Computed values

low-cristobalite SiO2(101) (single-silanol coverage: 4.9 nm⁻²), band of the Hf-O stretch of O bonded to C and Hf (mixed with the bend of OH bonded to Hf and Si; one mode per cell) at the reacting site after the step O-HfCl3* + MeOH → O-HfCl2(OMe)* + HCl (earlier: HfCl4 binds at O-H and loses Cl as HCl), cell area 1.6 nm² by DFT (PBEsol) (remark: not checked against measurements; the product may have lower forms; less sure, as it couples to atoms that were held) => IR intensity per cell from the dynamic dipole normal to the surface 0.7 km/mol